DFT results

At the LDA on r²SCAN+rVV10 geometries level, a slab model of the monoclinic Hf₀.₅Zr₀.₅O₂ (011) surface (P21/c, free-standing, 8 cation layers) (Hf/Zr in alternate layers, double-sided adsorption, 3 HF per side, cell area 38 Å²) (remark: not checked against measurements; sensitive to the arrangement of H) shows a magnitude of the vacuum-level offset between the two faces of 0.06 eV.

According to r²SCAN on r²SCAN+rVV10 geometries, a slab model of the monoclinic HfO₂ (1̄01) surface (P21/c, free-standing, 8 cation layers) (with 5 adsorbed H₂O per face in a 35 Å² surface unit cell) (remark: not checked against measurements; some molecules are loosely bound and turn easily; sensitive to the arrangement of H) has a magnitude of the vacuum-level offset between the two faces of 0.00 eV.